Computed values

amorphous InGaZnO4 quenched at 270 K/ps, Zn atom (bonded to 4 O; 3.15 Å from the defect) at interstitial H (charge +1; as a hydroxyl; nearest metals In at 2.7 Å, Zn at 2.8 Å, In at 2.8 Å, In at 3.1 Å and In at 3.1 Å) by r²SCAN (remark: not checked against measurements; a learned potential made the glass; includes a lasting rearrangement of the glass; without the cell's charged background, about 0.2 eV higher per unit of positive charge; with the core hole its sign may differ) => Zn 1s binding energy shift without final-state effects, relative to the Zn average in the defect-free film 0.14 eV, initial-state Zn 1s core-level binding energy shift relative to the same atom in the defect-free structure -0.21 eV